Crystal  Symmetry  System  Theory  Remark  Local moment on the Ru atom (charge +2, in its PAW sphere) [μB]  Local moment on the Ru atom (charge +1, in its PAW sphere) [μB]  Local moment on the Ru atom (charge -1, in its PAW sphere) [μB]
rhombohedral BaTiO3  R3m  Ru on Ba's site  r2SCAN meta-GGA  the spin is unsure  1.53  0.88  1.04